Computed values

Compound; Symmetry; Functional; Orientationally averaged electronic relative permittivity ε_r,∞; Mean long-wavelength refractive index
BaSr2WO6; C2/m; PBEsol; 4.412; 2.100
La3KCs2Se6; C2/m; r2SCAN; 4.764; 2.183